HSE06 at r2SCAN's lattice predicts that the (B(Si)–K(i)) defect complex in alpha-quartz silica (charge 0, C1 symmetry) (remark: the structure may be metastable in r2SCAN) has an average B–O bond length over 2 bonds to the defect B of 1.430 Å.